Mg3ZrAu2 intermetallic [Pmc21, #26], (110) facet, thickness t = 12.1 Å by DFT-PBEsol -> vacuum work function 4.0 eV
TiV5 intermetallic [C2/m, #12], (110) facet, thickness t = 14.5 Å by DFT-r2SCAN -> vacuum work function 3.9 eV